* TiN(111), with a full layer of NH in the places of the next N versus amorphous HfO2 with 6.7 OH per nm², initial uptake of tetrakis(dimethylamido)hafnium after the inhibitor butanethiol (100 Pa; a full layer wherever it stays), P$_{prec}$ = 10 Pa: transition-state theory on optB88-vdW//r2SCAN+rVV10 (no better than guessing on published processes) (remark: r2SCAN+rVV10 missed its lab check on sticking probabilities; first steps on ideal surfaces, not a film's selectivity; one patch of a glass that a learned potential made; the limits are for a further step that takes 1 s or no time; this approach missed its lab check on selectivity; uptake on HfO2 may be too low) lower limit of log10 of the uptake rate on NH-covered TiN over that on HfO2 (150 °C) -6.5, lower limit of log10 of the uptake rate on NH-covered TiN over that on HfO2 (250 °C) -6.9, lower limit of log10 of the uptake rate on NH-covered TiN over that on HfO2 (350 °C) -7.2, upper limit of log10 of the uptake rate on NH-covered TiN over that on HfO2 (150 °C) -3.1, upper limit of log10 of the uptake rate on NH-covered TiN over that on HfO2 (250 °C) -2.1, upper limit of log10 of the uptake rate on NH-covered TiN over that on HfO2 (350 °C) -1.3